First-principles data

Within r2SCAN+rVV10, the reaction Zr-O + HBr → Zr-Br + H-O of one molecule with one Zr-O bond in non-crystalline Zr2Al2O7 (at one 2.17 Å bond picked for a low transition state and for a low product, with the attacked Zr bonded to 7 O, and the leaving O to 1 Al and 2 Zr at angles of 99° and 138° to the bond) (remark: this method missed its lab check on reaction energies; a learned potential made the glass; other bonds change too; the search is unsure in glasses with a metal; the molecule falls apart with no barrier; the attacked bond doesn't fully break) is found to have a reaction Gibbs energy at 25 °C and 1 bar partial pressure of each gas of 0.42 eV, a reaction Gibbs energy at 400 °C and 1 bar partial pressure of each gas of 1.02 eV and a reaction Gibbs energy at 900 °C and 1 bar partial pressure of each gas of 1.80 eV. The reaction O-Sc(C5H5)2* + O3 → O-Sc(C5H5)(C5H5O3)* (oxidant's insertion; following O-H* + ScCp3 → O-Sc(C5H5)2* + CpH; the grafted Sc is bonded to one O and one OH of the surface) on α-cristobalite SiO2(101) with single silanols (one OH per surface Si) at 4.9 per nm² (1.63 nm² cell) was studied in HSE06-D3(BJ)//r2SCAN+rVV10 (remark: not checked against measurements; one determinant describes ozone poorly), where its ETS relative to separated reactants equals -0.08 eV and its activation energy of the reverse reaction equals 1.33 eV. Within r2SCAN meta-GGA, one extra Sn atom in TaN (space group #189) (having taken the site of one N, which it pushed off) is found to have a Bader charge on Sn of -0.63 e, a μ(Sn) of 0 μB, an Ω_rel of 27.3 Å3, a d_min(Sn-Ta) of 2.42 angstrom and a d_min(Sn-N) of 2.82 angstrom. the polar Pca2₁ phase of HfO2 with 9.38 cat.% Sc and 9.38 cat.% V (stress-free, one quasi-random Hf26Sc3V3O64 cell, single domain, axis 1 the long one and 3 along the polarization as counted from fluorite) was studied in r2SCAN+rVV10, where its clamped-ion elastic constant C33 equals 450 GPa. A N_O-N_O pair in rutile GeO2 (charge 0, spin 1, about C2h symmetry, nucleus: O with 3 Ge at 1.88 to 1.92 Å, 2.69 Å from the atom with the most spin, mean of 4 alike) was studied in r2SCAN on HSE06 geometries, where its ¹⁷O quadrupolar coupling constant CQ equals 7.63 MHz and its site spin magnetisation (Voronoi-cell integration) equals 0.020 electrons. A Ga atom (neighbours O at 1.89, 1.93, 2.02 and 2.06 Å; H at 1.60 Å; nearest metal In at 3.05 Å; 1.6 Å from the defect) at an O vacancy holding one H (charge +1; as H on metal; the missing O was bonded to 2 Ga; nearest metals Ga at 1.8 Å, Ga at 2.4 Å, Zn at 2.7 Å, Ga at 2.9 Å and Zn at 3.0 Å) in amorphous In-Ga-Zn oxide (In:Ga:Zn = 1:4:1) was studied in HSE06 on r2SCAN geometries (remark: such values missed their lab check; a learned potential made the glass), where its ⁷¹Ga quadrupole coupling C_Q (eQV_zz/h) equals -19.6 MHz and its quadrupole asymmetry parameter η equals 0.38. Within DD-r2SCAN, the point defect Pt_Al in α-Al2O3 (space group #167) (net spin 1 μB at charge +2 and 0 μB at charge +1) (remark: such barriers missed their lab check, and real ones can be far lower) is found to have a ΔEb for hole capture, q = +1 (classical, from potential energy curves along the configuration coordinate) of 0.01 eV and an activation barrier for capture of a hole at charge +1, Marcus model of 0.02 eV. wurtzite CdS (P63mc) with Ga on 1.39% of the Cd sites (2.8×10²⁰ cm⁻³) (periodic array of neutral dopants, at the undoped r2SCAN+rVV10 lattice, no spin-orbit coupling) was studied in LAK on r2SCAN geometries (remark: the same calculation in HSE06 missed its lab check), where its calculated Eg(doped) − Eg(undoped), taken between host-like band edges equals -0.030 eV. a Si dangling bond (backed by three Si) near the interface of HfSiO4 on Si(001) (0.6 Å into the Si from interface 1, the upper (001) face of Si against HfSiO4, total charge 0, reaction: Si• + H2S → Si-SH + H) was studied in r2SCAN meta-GGA (remark: one path at one site in one model; a route with other bond changes is lower; the released atom ends up bonded, not free; an end point may not be fully relaxed; more than one step, with one saddle converged; the path dips below its start; not checked against measurements), where its activation energy of the forward reaction equals 0.57 eV. An Al_C-N_C pair in diamond (C) (charge -2) was studied in r2SCAN meta-GGA (remark: such values missed their lab check; one k-point can split like atoms by about 0.3 eV), where its initial-state C 1s core-level shift (CLS) in binding energy vs. pristine bulk, mean over 2 atoms 1.8 Å from the defect centre equals -1.04 eV, its C 1s binding energy shift from the defect-free crystal in the initial-state approximation, for one atom 2.1 Å from the defect centre (lower value of 2 site types at this distance) equals -4.49 eV, its initial-state ΔEB(C 1s) w.r.t. perfect crystal (one atom at r = 2.1 Å from defect center, higher-valued of 2 site types at this r) equals -3.94 eV, its initial-state C 1s core-level shift (CLS) in binding energy vs. pristine bulk, mean over 2 atoms 2.4 Å from the defect centre equals -3.89 eV, its initial-state C 1s core-level shift (CLS) in binding energy vs. pristine bulk, mean over 2 atoms 2.5 Å from the defect centre equals -1.63 eV and its initial-state shift in C 1s core-electron binding energy (ΔCEBE) from its perfect-crystal value, for a single atom 2.6 Å from the defect center equals -1.28 eV. Si-doped GaSb (F-43m, 6.25% of Sb sites substituted, 1.1×10²¹ cm⁻³) (periodic array of neutral dopants, at the undoped r2SCAN+rVV10 lattice, no spin-orbit coupling) was studied in TASK on r2SCAN geometries (remark: not checked against measurements), where its Fermi energy measured down from the top of the valence band in the dopant-free host with as many holes and a uniform neutralizing background equals 0.413 eV. Within harmonic transition-state theory on RPBE//rev-vdW-DF2, the reaction Al(N(CH3)2)3* + ZrCpCl3* → Al(N(CH3)2)3Cl* + ZrCpCl2* on Al-terminated D023-ZrAl3(110) is found to have a log10 of the forward rate constant in s⁻¹ at 200 °C, per site at unit coverages of -2.1, a log10 of the forward rate constant in s⁻¹ at 300 °C, per site at unit coverages of 0.5, a log10 of the forward rate constant in s⁻¹ at 400 °C, per site at unit coverages of 2.2 and a log10(k_rev/s⁻¹) at 300 °C, per site at unit coverages of 1.5. Within harmonic transition-state theory on optB88-vdW//rev-vdW-DF2, the reaction Rh(C2H4)2(acac)* → Rh(C2H4)(acac)* + C2H4* on Rh(111) precovered with 1.3 acac per nm² (1.57 nm² cell, acac: acetylacetonate) (remark: the same calculation in rev-vdW-DF2 missed its lab check on clean surfaces' barriers; DFT didn't follow the whole path; may be too fast, as any rise to the separated fragments isn't counted) is found to have a 200 °C forward rate constant, log10(k/s⁻¹) of 7.5, a 300 °C forward rate constant, log10(k/s⁻¹) of 8.5, a 400 °C forward rate constant, log10(k/s⁻¹) of 9.2 and a common logarithm of the reaction probability per surface collision from the gas phase at 300 °C, layer blocking not included of 0.0. Within RPBE at r2SCAN's lattice, an Al_Si-H_i pair in 3C-SiC (space group #216) (3C polytype, charge 0, Cs symmetry) is found to have a bond length r(H–C) in the defect centre of 1.116 angstrom and a bond length r(Al–H) in the defect centre of 1.703 angstrom. Within PBEsol on HSE06 geometries, interstitial H (charge +1; 4.8 Å into the amorphous SiO2 from the interface; nearest its centre are H at 0.0 Å, O at 1.0 Å and O at 1.4 Å) in a stack of SiO2 on Si(001) under 1.5% biaxial compression (remark: atoms' shifts narrowly missed their lab check; one small model of the interface) is found to have a defect-induced Si 2p core-level binding-energy shift without final-state effects, for an individual atom 2.5 Å from the defect centre of 1.11 eV, a defect-induced O 1s core-level binding-energy shift without final-state effects, for an individual atom 2.7 Å from the defect centre of 1.08 eV, a defect-induced O 1s core-level binding-energy shift without final-state effects, for an individual atom 2.8 Å from the defect centre of 0.96 eV, a defect-induced O 1s core-level binding-energy shift without final-state effects, for an individual atom 3.1 Å from the defect centre of 0.79 eV, a defect-induced Si 2p core-level binding-energy shift without final-state effects, for an individual atom 3.1 Å from the defect centre of 0.83 eV and a defect-induced O 1s core-level binding-energy shift without final-state effects, for an individual atom 3.2 Å from the defect centre of 1.01 eV. Within HSE06 hybrid DFT, an O-vacancy–2H complex near the interface of an orthorhombic Hf0.5Zr0.5O2(100) layer on amorphous SiO2 (1.8 Å into the orthorhombic Hf0.5Zr0.5O2 from interface 1) (remark: one site in one model; the defect moves or rebonds away from this site; the passivant doesn't stay bonded at the defect; not checked against measurements) is found to have a binding energy (positive if bound) relative to 2 separate atoms of interstitial H 6.2 Å into the orthorhombic Hf0.5Zr0.5O2 (Fermi level at the VBM of orthorhombic Hf0.5Zr0.5O2) of 0.19 eV and a binding energy (positive if bound) relative to 2 separate atoms of interstitial H 6.2 Å into the orthorhombic Hf0.5Zr0.5O2 (Fermi level at mid-gap of orthorhombic Hf0.5Zr0.5O2) of 0.19 eV.